First-principles data

tetragonal Zr4O4Te3S (I4mm, No. 107)
functional: TASK
remark: doubtful
hole mass (harmonic mean over directions): 0.397 m_e